Simulation summary

formula & space group & system & functional & remark & result \\
\hline
TiNbO$_4$ & Pmma, no. 51 & - & PBEsol+DMFT & - & long-time d-shell moment in the paramagnet (maximum over sites) 0.488 μ_B; maximum instantaneous local moment of a d shell 1.499 μ_B; m*/m$_{band}$ 1.663 \\
SnHgS$_2$ & P$\bar{3}$m1, no. 164 & - & PBEsol & - & average volume per atom 25 Å3/atom \\
AgInBi & Immm, no. 71 & (100) surface, thickness t = 8.3 Å & HISS & doubtful & density of states within about 0.2 eV of the Fermi energy 0.339 states/eV per atom \\
ReCl$_2$Br$_2$ & Immm, no. 71 & - & r2SCAN+D3(BJ) & - & largest local spin magnetic moment μ$_{spin}$ 1.202 μ_B \\
Hg2NiTeO6 & R-3 & Cd substituting for Hg, 1 in 8 & r2SCAN & not the ground state & net spin magnetisation per cell 8 μ_B; largest local spin magnetic moment μ$_{spin}$ 1.705 μ_B \\
HfOsAs & P31m & neutral Hf vacancy, 27-atom cell & PBEsol & - & average outward displacement of the defect's nearest neighbors -0.003 Å; largest host-atom relaxation distance 0.578 Å \\
Ba$_7$Bi$_3$O$_2$ & I4/mmm, no. 139 & neutral vacancy on the Bi sublattice (9-fold site), 24-atom host supercell & HSE06 & - & density of states within about 0.4 eV of the Fermi energy 0.526 states/eV per atom \\
WMo$_2$NbC$_4$ & Imm2, no. 44 & - & r2SCAN & - & formation energy from the elements -0.2 eV per atom \\